[GGA-PBEsol] Ba1 In1 [Cmcm, No. 63], (001) facet, 11.0 Å film: WF = 2.58 eV
[r2SCAN+SOC] Y2NiPd7P4 [P-1], close pair (remark: doubtful: it includes the strain energy of another functional's geometry): binding energy E_b of the defect pair (negative for attraction) = -0.047 eV
[LDA (VWN)] MgBeSn2P4 [I-4]: theoretical band gap = 1.03 eV
[r²SCAN] B2 Co8 Ni1 Si4 [I-42m, No. 121], neutral cobalt on the boron site, 30-atom cell: density of electronic states g(E) within roughly 0.4 eV on either side of the Fermi level = 0.477 states/eV per atom, spin polarisation near the Fermi level = -34.23 %, net spin magnetisation per cell = 17.41 μB, maximum spin magnetic moment on a single atom = 1.901 μB
[HSE06] Si10 Ta1 W4 [I4/mmm, No. 139], germanium substituting for silicon (site 5 of 5), 5% Ge: density of electronic states g(E) within roughly 0.4 eV on either side of the Fermi level = 0.132 states/eV per atom
[HSE06] ZrTiIr2Co2Zn2 [P-4m2] (remark: doubtful: the average over energy may be far from the value at the Fermi level itself, and can even change the other way): density of electronic states g(E) within roughly 0.4 eV on either side of the Fermi level = 0.138 states/eV per atom
[PET-OMat-S (machine-learned potential)] YTlGeBr6 [P312]: Hill-averaged shear modulus G_H = 5.07 GPa, E_VRH = 13.49 GPa, c11 = 27.05 GPa, c12 = 15.19 GPa, c13 = 8.79 GPa, c33 = 12.68 GPa
[HSE06@PBE] Al1 As1 In1 P1 [Cm, No. 8], neutral indium on the aluminum site (next to 1 As and 3 P), 36-atom cell: theoretical largest energy gap near the Fermi level = 1.824 eV, theoretical gap between the highest occupied and lowest unoccupied levels = 1.824 eV
[HSE06] LaCuNiGe2 [P4/nmm]: theoretical band gap = 0.00 eV
[AM05] δ-tungsten mononitride, bismuth substituting for tungsten, 1 in 18 (remark: doubtful: it includes the strain energy of another functional's geometry): substitution energy E_sub = 4.35 eV
[r²SCAN] Co3RhAs4P4 [P1]: CBM effective mass = 0.97 m0
[r²SCAN] yttrium orthoscandate [Imma, No. 74]: theoretical largest energy gap near the Fermi level = 4.198 eV, theoretical gap between the highest occupied and lowest unoccupied levels = 4.198 eV; vs measured: YScO3 (amorphous): band gap 6.0 eV (film)
[LDA] Al2 Ga3 In1 N6 [C222, No. 21], neutral interstitial hydrogen, 24-atom cell, from the pure elements (remark: doubtful: it includes the strain energy of another functional's geometry): defect formation enthalpy ΔH_f = 2.35 eV
[SevenNet-l3i5 (machine-learned potential)] Pt5S3Se5Te2 [P3m1], O substituting for S (site 3 of 3), 1 in 9 (remark: doubtful: it includes the strain energy of another functional's geometry): substitution energy E_sub = 1.18 eV
[BEEF-vdW] coulsonite (FeV₂O₄), cadmium substituting for vanadium, 1 in 8 (remark: doubtful: it includes the strain energy of another functional's geometry): substitution energy E_sub = 2.74 eV
[HSE06] Ag5Al7 [Cmmm]: density of electronic states g(E) within roughly 0.4 eV on either side of the Fermi level = 0.274 states/eV per atom
[GGA-PBEsol] Hg3S2Se [Cmc21]: enthalpy of formation = -0.20 eV atom⁻¹
[HISS] uranyl metaborate, silicon substituting for boron in a sheet, 1 in 6: valence band maximum below the vacuum level = 5.24 eV
[BEEF-vdW] C3 Ti2 V1 [I4/mmm, No. 139]: enthalpy of formation = -0.73 eV atom⁻¹
[r2SCAN+rVV10] VMo2TaS8 [Pmm2], In substituting for Mo (site 2 of 2), 1 in 4: a-axis lattice constant = 3.290 Å, cell length b = 12.21 Å, lattice parameter c = 5.651 Å, average distance from the impurity site to the 6 nearest atoms = 2.568 Å, volumetric strain based on volume per atom = 3.656 %
[PET-OMat-S (machine-learned potential)] KHI2 [I4/mcm]: incompressibility = 9 GPa
[r2SCAN+SOC] BaIrGa6 [P4/mmm]: density of electronic states g(E) within roughly 0.4 eV on either side of the Fermi level = 0.380 states/eV per atom
[GGA-PBEsol] vanadium digermanide [I4/mmm, No. 139]: density of electronic states g(E) within roughly 0.4 eV on either side of the Fermi level = 0.473 states/eV per atom
[PET-OMAD-S+D3(BJ) (machine-learned potential)] As2 Be2 Li1 Na1 [P-3m1, No. 164]: incompressibility = 52 GPa